DFT-r2SCAN run on BiInNi₂ (space group Pmn2₁, orthorhombic), (1 0 0) surface plane, film 4.0 angstroms in thickness (remark: doubtful: it includes the strain energy of another functional's geometry) finished: surface energy σ = 0.70 J m-2